Calculated properties

Sr0.5Pb0.5HfO3/BiYO3 on La0.5Y0.5LuO3(001) by a dielectric-dependent hybrid + spin-orbit coupling => VBO (Sr0.5Pb0.5HfO3 relative to BiYO3) -0.281 eV, theoretical E_g(Sr0.5Pb0.5HfO3) 4.333 eV, theoretical E_g(BiYO3) 3.598 eV
P63/mmc Ti2AlC(0001) on Pnma Ca2Sn(100) by r2SCAN+rVV10 => closest atomic contact across the interface 2.85 Å, dipole-induced potential shift at the interface 2.80 eV